Computed values

formula & symmetry & theory & remark & result \\
\hline
VGeW & I4mm & r²SCAN & - & volumetric mass density 11.77 g/cc; average nearest-neighbor distance ⟨d_NN⟩ 2.659 Å; cell length a 3.241 Å; unit-cell edge length c 8.254 Å; average of the 8 shortest interatomic distances from the Ge site 2.685 Å \\
Sc₂HfPt₃ & Immm & SevenNet-l3i5 (machine-learned potential) & without LO-TO splitting & highest Γ-point phonon frequency 188 1/cm \\